First-principles data

crystal; space group; functional; result; experimental value
Cs2TlCuF6; #12; r²SCAN; "density ρ 5.78 g cm⁻³; energy above the lowest-energy combination of other phases 34 meV/atom; E_coh per atom 3.63 eV/atom"; -
VW4S8Cl2; #164; r²SCAN+rVV10; "density ρ 6.68 g cm⁻³; energy above the lowest-energy combination of other phases 30 meV/atom; E_coh per atom 5.44 eV/atom"; -
LiNiO2; #9; r²SCAN; "density ρ 4.82 g cm⁻³; energy above the lowest-energy combination of other phases 36 meV/atom; E_coh per atom 4.50 eV/atom"; LiNiO2 (R-3m): density = 4.8 g/cm³
Tl2Hg3Se4; #52; r²SCAN+rVV10; "density ρ 8.57 g cm⁻³; energy above the lowest-energy combination of other phases 24 meV/atom; E_coh per atom 2.28 eV/atom"; -
Ba4PbBi3O12; #10; r²SCAN; "density ρ 7.98 g cm⁻³; energy above the lowest-energy combination of other phases 8 meV/atom; E_coh per atom 4.57 eV/atom; density of states at the Fermi energy 0.13 per eV per atom"; -
LiAg2PS4; #121; r²SCAN; "density ρ 3.73 g cm⁻³; energy above the lowest-energy combination of other phases 14 meV/atom; E_coh per atom 3.33 eV/atom"; -
PbSn3O8; #14; r²SCAN+rVV10; "density ρ 7.69 g cm⁻³; E_coh per atom 4.74 eV/atom"; -
Na3NiCo2O6; #12; r²SCAN; "density ρ 5.01 g cm⁻³; energy above the lowest-energy combination of other phases 6 meV/atom; E_coh per atom 4.38 eV/atom"; -